First-principles data

* magnesium on the gallium site with added hydrogen near the interface of a-Al2O3 on a-InGa3Zn2O8, distance from interface 1 into the amorphous InGa3Zn2O8: 2.3 Å: hybrid DFT (HSE06) (remark: one site in one model; not checked against measurements) E_B, positive when bound, relative to interstitial H 5.5 Å deep in amorphous InGa3Zn2O8, E_F = E_VBM of amorphous InGa3Zn2O8 -0.56 eV, binding energy (positive if bound) relative to interstitial H 5.5 Å into the amorphous InGa3Zn2O8, Fermi level at mid-gap of amorphous InGa3Zn2O8 0.40 eV, H binding energy relative to interstitial H 5.5 Å into a-InGa3Zn2O8, positive if bound, E_F at the CBM of a-InGa3Zn2O8 0.40 eV